Computed values

the (100) tetragonal Mg-Ni-In compound MgNiIn₄ surface [I4/mcm, No. 140] (NSP calculation) was studied in r2SCAN, where its workfunction equals 3.9 eV.
Within HSE06, orthorhombic aluminum tantalum oxide (AlTaO₄) [Pbcn, No. 60] is found to have a calculated band-gap energy of 5.0 eV.
Within r2SCAN, the (011̄5) rhombohedral Hf-Zn-Al compound Hf₂ZnAl₃ surface [R3̄m, No. 166] is found to have a surface energy γ of 2.0 J/m^2.
Within r2SCAN+rVV10, antiperovskite Fe₃NiN is found to have a shear modulus of 60 GPa and an elastic modulus of 164 GPa.